Computed values

crystal  space group  case  method  lowest optical phonon frequency at Γ (imaginary shown as negative) [1/cm]
ordered Si0.5Ge0.5  Pmma  under 3 GPa pressure  Tersoff (force field)  180.4